Calculated properties

When ZnCrN2 [P63mc] is calculated with GGA-PBEsol, the cell volume per atom is 9.1 Å³ per atom.